Simulation summary

- MgCdSi2P4 in I-4: DFT (r2SCAN) high-frequency relative permittivity 8.64, lowest zone-center optical phonon frequency 92 cm-1, highest zone-centre phonon wavenumber with the longitudinal-optical (LO) correction 512 cm-1